Calculations on the reaction Mo(MeCp)(CO)2(NO) → Mo(MeCp)(CO)(NO)* + CO (Mo(MeCp)(CO)2(NO) = dicarbonyl(methylcyclopentadienyl)(nitrosyl)molybdenum) at a full inhibitor layer of acetic acid (bound by AcOH + NH2* → C2H3O2* + NH3; 4.3 per nm²) on NH2/NH-terminated amorphous Si3N4 (4.3 NH2/nm², 4.3 NH/nm²) (supercell area of 1.16 nm²) with r²SCAN+rVV10 (remark: an unconfirmed saddle; one patch of a glass that a learned potential made; the slab has a lower form) yield a Bader charge on the reacting N atom in the transition state of -1.89 e, a Bader charge on the reacting Mo atom in the transition state of 1.61 e and a Bader charge on the reacting C atom in the transition state of 1.04 e.